{"formula": "ordered Hf0.5Zr0.5O2", "sg": "P-1", "case": "Cr interstitial, ordered phase of the alloy", "xc": "DD-RSH-CAM", "minimum Cr–O interatomic distance in charge state +4 [Å]": 1.78, "minimum Cr–O interatomic distance in charge state +3 [Å]": 1.89, "minimum Cr–O interatomic distance in charge state +2 [Å]": 1.94, "minimum Cr–O interatomic distance in charge state +1 [Å]": 1.97, "minimum Cr–O interatomic distance in charge state 0 [Å]": 1.97, "minimum Cr–O interatomic distance in charge state -1 [Å]": 1.97}
{"formula": "ferroelectric LiNbO3", "case": "Cr interstitial", "xc": "DFT-HSE06", "remark": "this charge state isn't settled", "minimum Cr–O interatomic distance in charge state 0 [Å]": 1.96}